First-principles data

compound; symmetry; system; theory; remark; result
Hf2CoAl8; P4/mmm; neutral Al vacancy (site 1 of 3), 33-atom cell; r2SCAN+SOC; -; electronic density of states near the Fermi level (within about 0.4 eV) 0.325 states/eV per atom
tetragonal C4HfMoTa2; I-4m2; substitutional tin impurity at the tantalum site (Sn_{Ta}) (site 1 of 2), doped with 25% tin; HSE06 hybrid DFT; -; electronic density of states near the Fermi level (within about 0.4 eV) 0.246 states/eV per atom
cubic ordered CoAl1.5Ga0.5; Pn-3m; -; BEEF-vdW; -; "electronic density of states near the Fermi level (within about 0.4 eV) 0.629 states/eV per atom; mixing enthalpy with respect to Fm-3m CoAl2 and Fm-3m CoGa2 -0.984 meV atom⁻¹"
tetragonal NiSe2; I4_1/amd; substitutional tin impurity at the nickel site (Sn_{Ni}), 1 out of 8; GGA-PBEsol; -; electronic density of states near the Fermi level (within about 0.4 eV) 0.471 states/eV per atom
monoclinic FeMn2S4; Cm; neutral vacant iron site (Va_{Fe}), 28 atoms/cell; r2SCAN meta-GGA; -; "electronic density of states near the Fermi level (within about 0.4 eV) 0.394 states/eV per atom; electron spin polarization in an energy window around EF -1.53 %; M_tot per cell 1.908 μ_B; maximum local spin moment 3.856 μ_B"
orthorhombic Au5In3; Cmcm; -; GGA-PBEsol; -; electronic density of states near the Fermi level (within about 0.4 eV) 0.331 states/eV per atom
monoclinic Ca3Cu7Ga2; C2/m; -; r2SCAN+SOC; -; electronic density of states near the Fermi level (within about 0.4 eV) 0.444 states/eV per atom
primitive tetragonal B4Rh4Y; -; substitutional aluminum impurity at the boron site (Al_{B}), 1 out of 16; MS-B86bl; -; electronic density of states near the Fermi level (within about 0.4 eV) 0.390 states/eV per atom
tetragonal Pt9YZr2; P4/mmm; substitutional tungsten impurity at the zirconium site (W_{Zr}), 1 out of 4; OFR2; -; electronic density of states near the Fermi level (within about 0.4 eV) 0.316 states/eV per atom
rhombohedral BiGe3Sc8Te4; R-3m; -; r2SCAN+SOC; -; electronic density of states near the Fermi level (within about 0.4 eV) 0.258 states/eV per atom
tetragonal PPt5Ti; P4/mmm; neutral vacant titanium site (Va_{Ti}), 28 atoms/cell; HSE06 hybrid DFT; doubtful; electronic density of states near the Fermi level (within about 0.4 eV) 0.206 states/eV per atom
NiAs-type AlP; -; substitutional ruthenium impurity at the aluminum site (Ru_{Al}), 1 out of 18; N12-SX; -; electronic density of states near the Fermi level (within about 0.4 eV) 0.135 states/eV per atom
trigonal Pt4Se10Sn; P-3m1; substitutional sulfur impurity at the selenium site (S_{Se}) (site 5 of 5), doped with 2.5% sulfur; optB88-vdW; doubtful: differences from other cells or methods may come from unequal k-meshes, smearings or other settings; electronic density of states near the Fermi level (within about 0.4 eV) 0.186 states/eV per atom
C15 Co2Ta; Fd-3m; substitutional ruthenium impurity at the cobalt site (Ru_{Co}), 1 out of 16; HSE06 hybrid DFT; doubtful: the cells may be in different spin or electronic states, so their differences needn't come from the stated change; "electronic density of states near the Fermi level (within about 0.4 eV) 0.470 states/eV per atom; electron spin polarization in an energy window around EF 23.97 %; M_tot per cell 34.68 μ_B; maximum local spin moment 2.264 μ_B"
tetragonal Ru2VZn; P4/mmm; neutral vacant vanadium site (Va_{V}), 32 atoms/cell; r2SCAN meta-GGA; -; electronic density of states near the Fermi level (within about 0.4 eV) 0.800 states/eV per atom
tetragonal AlHf4P; I422; substitutional zirconium impurity at the hafnium site (Zr_{Hf}), 1 out of 16; HSEsol; -; electronic density of states near the Fermi level (within about 0.4 eV) 0.319 states/eV per atom
tetragonal Ge7Rh5; I4mm; substitutional arsenic impurity at the germanium site (As_{Ge}) (site 1 of 3), 1 out of 21; r2SCAN meta-GGA; -; electronic density of states near the Fermi level (within about 0.4 eV) 0.362 states/eV per atom
orthorhombic Ca4LiSc3; Cmmm; -; HSE06 hybrid DFT; -; "electronic density of states near the Fermi level (within about 0.4 eV) 1.169 states/eV per atom; G_VRH 7.77 GPa; Hill Young's modulus EH 21.18 GPa; highest Γ-point phonon frequency of the simulation cell 241.2 cm-1; νH 0.362; longitudinal wave velocity of the polycrystalline aggregate 4.323 km/s"
SnZr2MoS8; C2/m; neutral Sn-on-Zr antisite, 24-atom cell; v2-sregTM; -; electronic density of states near the Fermi level (within about 0.4 eV) 0.368 states/eV per atom
Fe2Co2Pd3Ni; P2/m; Zn substituting for Pd (next to 4 Co, 4 Fe and 4 Pd), 1 in 12; r2SCAN meta-GGA; doubtful: the cell isn't fully relaxed; "electronic density of states near the Fermi level (within about 0.4 eV) 0.651 states/eV per atom; electron spin polarization in an energy window around EF -59.35 %; M_tot per cell 47.14 μ_B; maximum local spin moment 3.250 μ_B"
tetragonal Fe4Ni7Pt3; P4/mmm; substitutional manganese impurity at the nickel site (Mn_{Ni}) (site 1 of 4), doped with 14.3% manganese; AM05; -; "electronic density of states near the Fermi level (within about 0.4 eV) 1.137 states/eV per atom; electron spin polarization in an energy window around EF -23.92 %; M_tot per cell 16.6 μ_B; maximum local spin moment 2.708 μ_B"
tetragonal NbPt12Ti2V; I4/mmm; -; mBEEF; doubtful: the cell isn't fully relaxed; "electronic density of states near the Fermi level (within about 0.4 eV) 0.655 states/eV per atom; electron spin polarization in an energy window around EF 46.01 %; maximum local spin moment 2.021 μ_B; mixing enthalpy with respect to P4/mmm TiVPt6 and P4/mmm TiNbPt6 -5.907 meV atom⁻¹"
Pt2CuAl3; P-4m2; -; r2SCAN+SOC; -; electronic density of states near the Fermi level (within about 0.4 eV) 0.369 states/eV per atom
tetragonal CuMnPd14; P4/mmm; neutral vacant palladium site (Va_{Pd}) (site 3 of 5), 32 atoms/cell; MS0; -; "electronic density of states near the Fermi level (within about 0.4 eV) 1.095 states/eV per atom; electron spin polarization in an energy window around EF -14.27 %; M_tot per cell 17.39 μ_B; maximum local spin moment 4.169 μ_B"